According to r2SCAN+SOC, Ir$_2$SrAs$_2$ (I4/mmm) has a computed band gap of 0.00 eV.

At the GGA-PBEsol level, a (10-10) film of BiCa (about 13 Å thick, with Mg for the outermost Ca) shows a computed band gap of 0.00 eV.

At the rSCAN level, Al$_3$InP$_2$As$_2$ (Cm) shows a computed band gap of 1.81 eV.

According to HSE, a NiIrMo$_2$Ge$_2$(001) slab (P$\bar{4}$m2) (12.6 Å film) has a computed band gap of 0.00 eV.

According to BEEF-vdW, La4Sc4Ge4CN (Cmmm) has a computed band gap of 0.00 eV.

According to PBEsol+DMFT, a Ga$_2$Mo$_2$Hf(100) slab (P4/mbm) (10.3 Å film) has a computed band gap of 0.00 eV.

According to HSEsol, a TlO$_3$Cl(11$\bar{2}$0) slab (R3m) (11.9 Å film) has a computed band gap of 5.52 eV.

According to r²SCAN, Al$_2$Ir (Cmcm) has a computed band gap of 0.00 eV.

According to MVS, Pd$_4$PtNiLa$_2$B (I4mm) has a computed band gap of 0.00 eV.

According to HSE12, an Ag$_3$PSe$_4$(100) slab (Pmn2$_1$) (15.7 Å film) has a computed band gap of 2.15 eV.

According to HSE12, the (10-10) surface of Y3AuZn2 (P-3m1) (13.0 Å film) has a computed band gap of 0.00 eV.

According to DFT-LDA, PtSnHfS$_6$ (Cm) has a computed band gap of 1.09 eV.

According to HSE12s, the (010) surface of Na2Cu2ZrS4 (C2/m) (5.5 Å film) has a computed band gap of 1.45 eV.

According to HSEsol, the (010) surface of MgPb4Se5 (C2/m) (8.4 Å film) has a computed band gap of 1.84 eV.

When bulk Ag2SnTe3 (phase not stated) is measured, the band gap is 0.08 eV (thermal gap, transport). At the HISS level, the (100) surface of Ag2SnTe3 (Cmc21) (13.5 Å film) shows a computed band gap of 1.39 eV.

According to HSE, a (001) film of AuMg$_2$Ba (about 13 Å thick (on the ordered crystal's own axes), with Li for the outermost Mg) has a computed band gap of 0.00 eV.

According to HSEsol, a CuNiScMg(110) slab (F$\bar{4}$3m) (4.4 Å film) has a computed band gap of 0.00 eV.

According to GGA-PBEsol, AlGa$_4$InAs$_3$N$_3$ (P1) has a computed band gap of 0.00 eV.

According to HSEsol, Al$_4$GaPAs$_4$ (Imm2) has a computed band gap of 2.03 eV.

At the HISS level, the (11-20) surface of Ti6GaC (R-3) (3.9 Å film) shows a computed band gap of 0.00 eV.

At the HSEsol level, sodium hexafluorotitanate (P$\bar{3}$1m) shows a computed band gap of 7.09 eV.

At the HSE level, a SnZnKCs(010) slab (Ama2) (12.3 Å film) (remark: doubtful: the gap is so narrow that the bands may be crossed or inverted) shows a computed band gap of 0.07 eV.

According to rMS-RPBEl, VZrHfS$_6$ (R3) has a computed band gap of 0.00 eV.

At the r²SCAN level, a (010) film of Ga$_2$HgSe$_2$ (about 9 Å thick ({11-20} on the underlying hexagonal axes), with Te for the outermost Se) shows a computed band gap of 0.79 eV.

At the TPSSh level, Mg2CdSe3 (Cc) shows a computed band gap of 2.72 eV.

At the vdW-DF3-opt1 level, a Rh$_2$BaGeP(100) slab (I4mm) (8.0 Å film) shows a computed band gap of 0.00 eV.

At the GGA-PBEsol level, the (110) surface of TiMoSn (I4/mmm) (8.9 Å film) shows a computed band gap of 0.00 eV.

According to HISS, the (100) surface of NpPd2Si2 (I4/mmm) (4.0 Å film) (remark: not the ground state) has a computed band gap of 0.00 eV.

At the HISS+SOC level, an InZnAuSc(110) slab (F$\bar{4}$3m) (11.7 Å film) shows a computed band gap of 0.00 eV.

According to GGA-PBEsol, Sn$_2$GeSiO$_8$ (Imm2) has a computed band gap of 1.68 eV.

At the MS1 level, In$_4$ZrSc$_5$ (P4/mmm) shows a computed band gap of 0.00 eV.

At the rev-vdW-DF2 level, La2PdIn2 (C2/m) shows a computed band gap of 0.00 eV.